Simulation summary

Crystal	Symmetry	System	Functional	Volume [Å³/atom]
Au2Ni3AgIn2	C222	-	hybrid DFT (HSE06)	15.5
intermetallic Cu3Ni3Sn2	Fmmm	(100) biaxial strain, ε = +1.5%	DFT (r2SCAN)	13.3